Computed values

Task: estimate the PBEsol result for a carbon dopant on a hafnium site in monoclinic HfO2 [P21/c] (neutral, C relaxed off the site, like an interstitial beside a vacancy).
Answer: C–O distance for the 2 nearest O atoms among the neighbors of C and of its initial site 1.28 Å, k_stretch(C–O) for the 2 nearest O neighbouring C or its starting site 36.9 eV/Å², 3rd shortest C–O distance, counting neighbors of C and of its unrelaxed position 1.31 Å, C–O stretching force constant for the 3rd nearest O among the neighbors of C and of its initial site 28.9 eV/Å², d(C–O) for the 4th closest O atom among the neighbours of C and of its initial site 2.53 Å and radial force constant for the 4th shortest C–O contact (counting O atoms neighbouring C or its unrelaxed site) -0.2 eV/Å²

Task: estimate the DD-RSH-CAM result for a germanium dopant on an aluminum site in CuAu-I Ga0.5Al0.5As (an ordered alloy).
Answer: shortest Ge–As bond length, q = -1 2.48 Å and off-center distance of the Ge dopant, charge state -1 1.43 Å

Q: What does scalar-relativistic r2SCAN give for an isolated pair of neutral W and Au atoms (lowest electronic state found, relative to the separate atoms) (remark: not checked against measurements; lacks spin-orbit coupling, which matters here)?
A: The interatomic potential at 1.1 Å is 192.5 eV, the interatomic potential at 1.2 Å is 120.6 eV, the interatomic potential at 1.3 Å is 76.18 eV, the interatomic potential at 1.4 Å is 48.34 eV, the interatomic potential at 1.5 Å is 30.45 eV and the interatomic potential at 1.6 Å is 18.65 eV.

Task: estimate the PBE0-D3(BJ)//ωB97X-D3(BJ) result for the gas-phase ion-pair formation e⁻ + SeH(OiPr) → SeH⁻ + OiPr⁺ (rearranged) + e⁻ (remark: not checked against measurements).
Answer: thermodynamic threshold energy at 0 K 5.67 eV

Task: estimate the r2SCAN ΔSCF result for a Zn atom (with a share of the trapped electrons; neighbours O at 1.91, 2.05 and 2.37 Å; nearest metal Zn at 2.50 Å; 2.4 Å from the defect) at interstitial H (charge -1; as a hydroxyl; nearest metals Zn at 2.3 Å, Zn at 2.4 Å, Ga at 2.5 Å, Zn at 2.5 Å and Zn at 2.6 Å) in a-GaZnO (Ga:Zn = 1:5) (remark: not checked against measurements; a learned potential made the glass; it may ionize in a larger cell; metals trap two of the electrons, and in HSE06 such forms are almost never as stable as charge +1; includes a lasting rearrangement of the glass; without the cell's charged background, about 0.2 eV higher per unit of positive charge).
Answer: Zn 2p XPS binding energy shift vs. the mean over Zn atoms in the defect-free film -0.16 eV

Q: What does r²SCAN give for a chromium dopant on a zinc site in zinc-blende ZnSe?
A: The no. of unpaired electrons for defect charge +2 is 2, the no. of unpaired electrons for defect charge +1 is 3, the no. of unpaired electrons for defect charge 0 is 4, the no. of unpaired electrons for defect charge -1 is 5, the on-site magnetic moment of Cr in the +2 charge state, integrated over the PAW sphere is 2.51 μB and the on-site magnetic moment of Cr in the +1 charge state, integrated over the PAW sphere is 2.93 μB.

Q: What does RPBE//r2SCAN+rVV10 give for the etch step (*Si)2(*SiCl)SiCl + HCl(g) → (*Si)2SiCl2 + *SiHCl (HCl breaking the Si-Si dimer bond; biaxially strained by +2%) on Si(100)-(2×1):Cl with one Cl per dimer atom (1.23 nm² cell) (remark: r2SCAN+rVV10 missed its lab check on barriers; a lower path may exist)?
A: The energy barrier from the adsorbed reactants to the transition state is 2.16 eV, the energy of the transition state with respect to the infinitely separated reactants is 2.20 eV, the reverse barrier is 1.61 eV and the overall activation barrier ΔE‡ (largest uphill difference between any state and a subsequent one) is 2.20 eV.

Q: What does r2SCAN with semicore states give for an O atom (bonded to 2 Ga and 1 Zn at 1.87 to 2.01 Å) in amorphous In-Ga-Zn oxide (In:Ga:Zn = 1:2:1) (defect-free, quenched sample 1) (remark: such values missed their lab check; a learned potential made the glass)?
A: The C_Q(¹⁷O) is 4.27 MHz.

Task: estimate the r²SCAN result for a pair made of a carbon dopant on an oxygen site and a hafnium dopant on a silicon site in alpha-quartz SiO2 (charge +1, C1 symmetry, atom: the defect's C, with 1 O, 1 Si and 1 Hf as neighbours).
Answer: single-atom spring constant k_max along the stiffest direction with all other atoms clamped 53.3 eV/Å², intermediate principal value of the onsite force-constant tensor Φii (all other atoms clamped) 20.1 eV/Å² and lowest eigenvalue of the single-atom Hessian (all other atoms frozen) 6.37 eV/Å²

Task: estimate the PBEsol on r2SCAN+rVV10 geometries result for a shorted capacitor of polar (Pca21) HfO2 (111) between Si-ended CoSi2(111) electrodes (6 cation planes thick, fluorite-type CoSi2 strained to fit the film, abrupt single-domain model, polarization counted from cubic fluorite) (remark: the same calculation in HSE06 missed its lab check; the electrode is strained by up to 5.3%).
Answer: electron Schottky barrier height with polarization pointing away from the interface 1.50 eV, n-type Schottky barrier with polarisation pointing towards the interface 1.78 eV, hole Schottky barrier height with polarization pointing away from the interface 2.88 eV and hole SBH at the interface on the head side of the polarization vector 2.60 eV

Q: What does r²SCAN give for hydrogen interstitial in a-In2O3 (charge -1, with H bonded to In at 1.88 Å, and 2.59 Å from the nearest O) (remark: a learned potential made the glass; this method's wavenumbers just missed their lab check)?
A: The highest H vibrational frequency in the harmonic approximation is 1229 cm⁻¹ and the H Bader charge is -0.47 e.

Task: estimate the r²SCAN result for a Si dangling bond backed by two C and one N near the nitrided SiO2/4H-SiC(11-20) interface (0.6 Å into the 4H-SiC from interface 2, total charge 0, reaction: Si• + H2O → Si-OH + H) (remark: one path at one site in one model; the bonds that change differ from those named; an end point may not be fully relaxed; not checked against measurements).
Answer: reverse barrier 0.79 eV

Q: What does harmonic transition-state theory on rev-vdW-DF2 give for the decomposition of surface-bound CH2ICHO to surface-bound CH2ICO and hydrogen adatom on Ru(0001) (remark: this method missed its lab check on barriers; a reactant or product has no intact minimum; further bonds break past the saddle)?
A: The log10 of the rate constant of the forward reaction in s⁻¹ at 200 °C is 13.0, the log10 of the rate constant of the forward reaction in s⁻¹ at 300 °C is 13.1, the log10 of the rate constant of the forward reaction in s⁻¹ at 400 °C is 13.1 and the common logarithm of the reaction probability per molecule striking the surface from the gas at 300 °C is 0.0.

Q: What does harmonic transition-state theory on RPBE//rev-vdW-DF2 give for Al(CH3)2ClF* -> Al(CH3)2F* + Cl* on γ-TiAl(110) with Al termination?
A: The log10 of the rate constant of the forward reaction in s⁻¹ at 200 °C is 5.6, the log10 of the rate constant of the forward reaction in s⁻¹ at 300 °C is 6.8, the log10 of the rate constant of the forward reaction in s⁻¹ at 400 °C is 7.6 and the log10 of the reverse rate constant in s⁻¹ at 300 °C, per site at unit coverages is 11.1.

Task: estimate the ωB97M(2)//PBE0-D3(BJ) result for the gas-phase reaction Bi(NCO)3 → Bi(NCO)2 + NCO (remark: not checked against measurements).
Answer: bond dissociation enthalpy, ΔH_298 300.5 kJ mol⁻¹

Q: What does r²SCAN give for an In atom (neighbours O at 2.10, 2.11, 2.13 and 2.33 Å; H at 1.81 Å; nearest metal Ga at 2.91 Å; 1.81 Å from the defect) at interstitial H (charge -1; as H on metal; nearest metals In at 1.8 Å, In at 2.0 Å, Ga at 3.0 Å, Ga at 3.0 Å and In at 3.1 Å) in amorphous InGaZnO4 (remark: such values missed their lab check, which had only other elements; a learned potential made the glass; usually not the lowest form at this charge; includes a lasting rearrangement of the glass)?
A: The ¹¹⁵In NQCC (C_Q) is -169 MHz and the asymmetry parameter η of the electric field gradient tensor is 0.54.

Task: estimate the PBE0-D3(BJ)//ωB97X-D3(BJ) result for the gas-phase dissociative ionization e⁻ + HfOI2 → HfI2⁺ + O + 2 e⁻ (remark: not checked against measurements).
Answer: thermodynamic threshold energy at 0 K 14.49 eV

Task: estimate the r2SCAN+rVV10//rev-vdW-DF2 result for the reaction CH3NHCH2* → CH3NHCH* + H* on Rh(111) (remark: the same calculation in rev-vdW-DF2 missed its lab check; the slab's lower magnetic state isn't used).
Answer: energy barrier for the surface reaction from the adsorbed initial state 0.40 eV

Task: estimate the PBE0-D3(BJ) on r2SCAN+rVV10 geometries result for the reaction Al-O + HF → Al-F + H-O of one molecule with one Al-O bond in glassy Al2SiO5 (at one 1.75 Å bond picked as typical, with the attacked Al bonded to 4 O, and the leaving O to 3 Al at angles of 93° and 146° to the bond) (remark: the same calculation in r2SCAN+rVV10 missed its lab check on reaction energies; a learned potential made the glass; other bonds change too; the search is unsure in glasses with a metal).
Answer: ΔE_rxn (vs. free molecule + empty glass, negative = favourable) -0.52 eV

Q: What does HSE06 on r2SCAN geometries give for an O atom (bonded to 3 Zn; to 1 In and 3 Zn without the defect; 1.58 Å from the defect) at interstitial H (charge -1; as a hydroxyl; nearest metals Zn at 2.3 Å, Zn at 2.3 Å, In at 2.5 Å, Zn at 2.6 Å and Zn at 2.6 Å) in a-InZnO (In:Zn = 1:5) (remark: such values missed their lab check; a learned potential made the glass; it may ionize in a larger cell; metals trap two of the electrons, and in HSE06 such forms are almost never as stable as charge +1; includes a lasting rearrangement of the glass)?
A: The C_Q(¹⁷O) is 2.72 MHz.

Q: What does PBE0-D3(BJ)//ωB97X-D3(BJ) give for the formation of the WCl2⁺/O⁻ ion pair in electron collisions with free WOCl2 molecules (remark: not checked against measurements; a ground state's spin is unsure)?
A: The thermodynamic threshold energy at 0 K is 14.14 eV.

Q: What does PBE0-D3(BJ) give for gaseous Pt(mmp)2 (mmp: 1-methoxy-2-methyl-2-propoxo)?
A: The dipole moment is 0.01 D, the HOMO eigenvalue is -4.92 eV, the theoretical H-L gap is 4.65 eV, the ZPVE is 839.9 kJ mol⁻¹, the standard entropy S° at 298 K is 564 J/(mol K) and the harmonic vibrational frequency of the most intense IR band is 986 cm⁻¹.

Q: What does PBE0-D3(BJ)/SMD//B3LYP-D4 give for Si(SiH3)(OH)2-SiH3 + 2 HF (aqueous Si–Si cleavage, Si cluster model) (3 further explicit waters, etchant at 1 mol/L, its parts already together, associative path) (remark: this method missed its lab check; the change with temperature is unreliable)?
A: The log10 k (Eyring, per bond, k in s⁻¹, 80 °C, 1 M preassociated etchant) is -0.1.

Q: What does HSE06 on r2SCAN geometries give for a Zn atom (bonded to 4 O at 1.92 to 2.06 Å) in amorphous multicomponent oxide with In, Ga and Zn cations in a mole ratio of 2:2:1 (defect-free, quenched sample 7) (remark: such values missed their lab check; a learned potential made the glass)?
A: The nuclear quadrupole coupling constant C_Q of ⁶⁷Zn is 16.4 MHz.

Task: estimate the CCSD(T)//ωB97X-D3(BJ) result for the gas-phase dissociative electron attachment e⁻ + IrCp(C2H4) → IrCp⁻ + C2H4 (remark: not checked against measurements).
Answer: thermodynamic threshold energy at 0 K 1.71 eV

Task: estimate the RPBE//rev-vdW-DF2 result for the step in which adsorbed TiBr4 and adsorbed AlCl3 react to give adsorbed AlBrCl3 and adsorbed TiBr3 on Al-terminated Al3Ti(110) (remark: this method puts whole depositions too far uphill; the program warned about an electronic state).
Answer: energy of reaction with all species adsorbed separately 0.62 eV

Q: What does rev-vdW-DF2 give for the reaction CH2* → CH* + H* on Si-terminated Mo5Si3(110)?
A: The d(C–H) at the transition state for the bond being cleaved is 1.60 Å, the imaginary frequency of the transition state (magnitude, rigid slab) is 923 cm⁻¹, the net atomic Bader charges summed over the adsorbate in the transition state is -1.60 e and the zero-point energy correction to the forward activation energy is -0.13 eV.

Task: estimate the r2SCAN ΔSCF on r2SCAN+rVV10 geometries result for a C atom (in C4F6; bonded to 2 F and C, and to Ge of the surface) of reacted hexafluorobutadiene (inserted into a surface Ge-Si bond) on Si0.5Ge0.5(100)-(2×1) with the dangling bond of every dimer atom saturated by one H (coverage 0.82 per nm²) (remark: its lab check passed, but had no case like this; one random arrangement of the alloy; other products may be lower).
Answer: C 1s core-level binding energy (CLBE, from the surface's pre-adsorption vacuum level, aligned to one measured peak) 293.46 eV

Task: estimate the LAK on r2SCAN geometries result for a Zn atom (bonded to 4 O; 2.67 Å from the defect) at interstitial H (charge -1; as a hydroxyl; nearest metals In at 2.6 Å, In at 2.6 Å, Zn at 2.7 Å, In at 2.7 Å and In at 2.9 Å) in amorphous In-Zn oxide (In:Zn = 1:1) (remark: such values missed their lab check; a learned potential made the glass; it may ionize in a larger cell; metals trap two of the electrons, and in HSE06 such forms are almost never as stable as charge +1).
Answer: nuclear quadrupole coupling constant C_Q of ⁶⁷Zn 24.0 MHz

Q: What does binary-encounter-Bethe (BEB) theory on Hartree-Fock orbitals with an ωB97M-V threshold give for gaseous SnCl2(C2H4) (name: dichloro(ethylene)tin) (remark: not checked against measurements)?
A: The total electron-impact ionization cross section Q_ion(70 eV) is 15.3 Å², the total electron-impact ionization cross section Q_ion(100 eV) is 14.5 Å², the total electron-impact ionization cross section Q_ion(200 eV) is 11.1 Å², the total electron-impact ionization cross section Q_ion(500 eV) is 6.28 Å² and the total electron-impact ionization cross section Q_ion(1000 eV) is 3.75 Å².

Task: estimate the PBE0-D3(BJ)//ωB97X-D3(BJ) result for HfCl(NH3)(g) dissociating to HfCl(g) and NH3(g) (remark: not checked against measurements).
Answer: bond dissociation energy at 0 K 1.14 eV

Q: What does harmonic transition-state theory on RPBE//rev-vdW-DF2 give for Mo(NH)F6* → MoF6* + NH* on the Mo/N-terminated β-Mo2N(001) surface?
A: The log10 of the rate constant of the forward reaction in s⁻¹ at 200 °C is 1.6, the log10 of the rate constant of the forward reaction in s⁻¹ at 300 °C is 3.4, the log10 of the rate constant of the forward reaction in s⁻¹ at 400 °C is 4.6 and the log10 of the reverse rate constant in s⁻¹ at 300 °C, per site at unit coverages is -4.5.